DFT results

NaSnSb in P6_3mc, Se(Sb), 1-in-8 replacement by DFT (PBE) (remark: doubtful) -> net spin magnetic moment per cell 0.087 Bohr magnetons, max. atomic spin moment ms 0.020 Bohr magnetons